DFT results

| Formula | Case | Theory | Remark | Result |
|---|---|---|---|---|
| amorphous In-Ga-Zn oxide (In:Ga:Zn = 2:1:1) | 12 O atoms (those within 4 Å of the defect) at an O vacancy (charge 0; the missing O was bonded to 2 In and 2 Zn; nearest metals Zn at 1.6 Å, In at 1.9 Å, In at 2.2 Å, Zn at 2.4 Å and In at 3.5 Å) | r2SCAN | not checked against measurements; a learned potential made the glass | mean initial-state ΔE_B(O 1s) relative to the same atoms with no defect 0.20 eV |
| ionizing electron–RuF2(CO) collision producing RuF2 + CO⁺ + 2e in the gas phase | - | CCSD(T)//ωB97X-D3(BJ) | not checked against measurements | 0 K thermochemical limit for the reaction 14.93 eV |
| amorphous-phase InGaZnO4 | In atom (with a share of the trapped electrons; neighbours O at 2.19, 2.21, 2.27 and 2.40 Å; nearest metal Zn at 3.09 Å; 2.66 Å from the defect) at interstitial H (charge -1; as a hydroxyl; nearest metals Ga at 2.3 Å, Ga at 2.4 Å, Zn at 2.4 Å, In at 2.6 Å and Zn at 2.7 Å) | LAK on r2SCAN geometries | such values missed their lab check, which had only other elements; a learned potential made the glass; it may ionize in a larger cell; metals trap two of the electrons, and in HSE06 such forms are almost never as stable as charge +1; includes a lasting rearrangement of the glass | QCC C_Q for In-115 137 MHz; EFG asymmetry parameter η 0.46 |
| CH3CHCHC(CH3)O adsorbed on Si-terminated CoSi2(111) | - | optB88-vdW//rev-vdW-DF2 | the same calculation in rev-vdW-DF2 missed its lab check on binding energies | harmonic Gibbs free energy of adsorption at 10 Pa and 200 °C -0.09 eV; harmonic Gibbs free energy of adsorption at 10 Pa and 300 °C 0.22 eV; harmonic Gibbs free energy of adsorption at 10 Pa and 400 °C 0.53 eV |
| GaSb (gallium(III) antimonide) | N replacing Sb | r2SCAN+rVV10 | - | net atomic charge of N from Bader analysis, defect charge state -1 -1.45 e; net atomic charge of N from Bader analysis, defect charge state -2 -1.47 e |
| Cr–Ge pair (neutral atoms, isolated) | lowest electronic state found, classical scattering, repulsive part of the potential, Ge projectile on a stationary Cr target, lab-frame energy | scalar-relativistic r2SCAN | not checked against measurements | nuclear contribution to the stopping cross section at 240 eV 427 eV Å²; nuclear contribution to the stopping cross section at 719 eV 781 eV Å²; nuclear contribution to the stopping cross section at 2397 eV 1320 eV Å²; nuclear contribution to the stopping cross section at 7191 eV 2030 eV Å² |
| MoO2Cl2* → MoOCl2* + O* on Mo(110) precovered with 10.7 Si/nm² | A = 1.12 nm² | r2SCAN+rVV10//rev-vdW-DF2 | the same calculation in rev-vdW-DF2 missed its lab check on clean surfaces' barriers; the barrier may be too high, as the path starts above the reactants' lowest state; the saddle has no imaginary mode on a rigid slab; the surface itself rearranges | apparent activation energy relative to the gas-phase reactant -1.82 eV; transition-state destabilisation relative to the clean surface, both energies referenced to the gas (positive = less stable) 3.39 eV |
| Mn substituting for Al at the Σ3 (111)[1-10] symmetric tilt grain boundary in CsCl-type RuAl | solute coverage 3.24 atoms/nm² | LDA | the solute's site lies off the boundary plane | magnetic moment of the Mn solute 2.56 μ_B |
| Hf0.5Zr0.5O2:(Sc,F) in the polar Pca2₁ phase, 6.25% cation-site Sc and 3.12% anion-site F | zero stress, single Hf15Zr15Sc2O62F2 SQS cell, homogeneous polarization switching with polar and spacer layers interchanged | HSE06 on r2SCAN+rVV10 geometries | not checked against measurements; may be too low, as this method's own top may lie elsewhere; another path to the same state is lower | ferroelectric switching energy barrier 62.9 meV per formula unit |
| elementary step Ti(N(CH3)2)2Cl2* + AlI3* → Ti(N(CH3)2)2Cl* + AlClI3* over the Al-terminated (110) surface of Al3Ti | - | harmonic transition-state theory on rev-vdW-DF2 | this method missed its lab check on barriers; the program warned about an electronic state; only an estimate, as no saddle converged; further bonds break past the saddle | log10 of the forward reaction rate per site in s⁻¹ at unit coverages and 200 °C -0.9; log10 of the forward reaction rate per site in s⁻¹ at unit coverages and 300 °C 1.7; log10 of the forward reaction rate per site in s⁻¹ at unit coverages and 400 °C 3.5 |
| gaseous W(C6H6)(CO)3 | - | PBE0-D3(BJ) | - | minimum W-C distance from the central atom to a ligand 1.972 Å; longest center-to-ligand W-C distance 2.329 Å; intrinsic atomic orbital (IAO) charge of the central W atom 0.37 e; Bader charge of the central W atom 1.41 e |
| ionizing electron–Sn(OH)3 collision producing Sn(OH)2 + OH⁺ + 2e in the gas phase | - | B2GP-PLYP-D3(BJ)//ωB97X-D3(BJ) | not checked against measurements | 0 K thermochemical limit for the reaction 14.63 eV |